* gas-phase ligand-exchange reaction RhH2Cl + BH3 → RhH3 + BH2Cl: PBE0-D3(BJ) on a saddle from the learned potential OrbMol-v2 (remark: not checked against measurements; DFT didn't confirm this saddle) transition-state electronic energy relative to the separated reactants (singlet path) -122.9 kJ/mol
* gas-phase conversion of WCl4I2 to WCl3I3 via protonolysis by HI with release of HCl: PBE0-D3(BJ) on a saddle from the learned potential OrbMol-v2 (remark: not checked against measurements; DFT didn't confirm this saddle) transition-state electronic energy relative to the separated reactants (singlet path) 92.7 kJ/mol
* oxygen atom transfer between Co(CO)2(NO) and N2O to give CoO(CO)2(NO) and N2 in the gas phase: PBE0-D3(BJ) on a saddle from the learned potential OrbMol-v2 (remark: not checked against measurements; DFT didn't confirm this saddle; spin-contaminated; a far lower saddle may exist) transition-state electronic energy relative to the separated reactants (singlet path, step 1 of 2) 182.7 kJ/mol
* abstraction reaction GeH4 + F → GeH3 + HF in the gas phase: r2SCAN-D4 on a saddle from the learned potential OrbMol-v2 (remark: not checked against measurements; DFT didn't confirm this saddle) transition-state electronic energy relative to the separated reactants (doublet path) -6.7 kJ/mol